Simulation summary

## hafnium(IV) silicate in I4₁/amd, Ti at an interstitial site
r²SCAN results
remark: this charge state isn't settled
nearest-neighbour Ti–O distance, charge state +1: 2.08 angstrom